compound, symmetry, case, experiment, functional, remark, result
VW8, I4/mmm, "(110) surface, 13.3 Å film", -, PET-OMat-S (machine-learned potential), -, surface formation energy 3.19 J/m²
rubidium tin chloride (RbSn2Cl5), I4/mcm, "Ga_Sn center, 25% Ga-doped", -, r2SCANh, doubtful, theoretical widest band gap in the vicinity of the Fermi level 1.939 eV
CrB-type NbB, Cmcm, "(100) surface, 8.2 Å film", -, r2SCAN+D3(BJ)-ATM, -, density of electronic states g(E) within roughly 0.2 eV on either side of the Fermi level 0.526 states/eV per atom
(100) Y4CS3 surface, I4/mmm, thickness t = 13.4 Å, -, HSE06 hybrid DFT, -, workfunction 2.20 eV
Ca3N2, P-3m1, -, "Ca3N2 (cubic, Ia-3): density 2.63 g/cm³ (X-ray)", HSE06 hybrid DFT, -, lattice constant a 3.872 Å; cell length c 6.638 Å; crystallographic density D_x 2.857 g/cm3; mean nearest-neighbour (NN) spacing 2.414 Å; smallest interatomic separation 2.334 Å
Pb3Cd3S5Se, P1, "Se_i (q = 0) center, supercell of 24 atoms", -, HSE06 hybrid DFT, -, theoretical widest band gap in the vicinity of the Fermi level 1.612 eV; theoretical energy gap between occupied and unoccupied states 1.612 eV
ordered Ba2.5Sr0.5Mg2, P4/mmm, -, -, HSE06 hybrid DFT, -, density of electronic states g(E) within roughly 0.4 eV on either side of the Fermi level 0.871 states/eV per atom
galena (lead monosulfide), -, "Pb_i (q = 0) center, 32-atom simulation cell, Pb-rich chemical potentials", -, DFT (PBEsol), -, ΔE_f 3.19 eV
potassium indium telluride (KInTe2), I4/mcm, "(100) face, thickness t = 17.1 Å", -, DFT (PBEsol), -, surface formation energy 0.20 J/m²
Pu2SOF2, P-4m2, -, -, SevenNet-l3i5 (machine-learned potential), -, "energy of mixing ΔE_mix (reference states: PuOF and PuSF, both in space group P4/nmm) 174.3 meV per atom"
Al5As3Sb2, R3m, -, -, DD-PBE0, -, theoretical widest band gap in the vicinity of the Fermi level 1.265 eV; theoretical energy gap between occupied and unoccupied states 1.265 eV
TeSe2, R-3m, "isolated sheet, 1 layer thick", -, HSE06+D3, -, mean nearest-neighbour (NN) spacing 2.789 Å; out-of-plane distance between the outermost atoms 3.272 Å; lattice constant a 3.913 Å
potassium silver antimonide (K3Ag3Sb2), R-3m, "Ge_Sb center, substitution level 1/8", -, r2SCAN meta-GGA, -, lattice constant a 6.136 Å; cell length c 22.63 Å; ⟨d⟩ from the doped site to its 3 NNs 2.596 Å; change in average atomic volume -1.090 %
TeAsI, P21/m, "sheet, 4 layers", -, rMS-RPBEl, -, conduction band minimum below the vacuum level 4.22 eV
Ni3Fe3Cu2, Cmmm, -, -, r2SCAN meta-GGA, -, net magnetization 1.36 Bohr magnetons per atom
MgO (magnesium monoxide), Fm-3m, "vanadium replacing Mg, substitution level 1/27", undoped MgO (Fm-3m): band gap 7.83 eV, optB86b-vdW+U, doubtful, theoretical widest band gap in the vicinity of the Fermi level 2.473 eV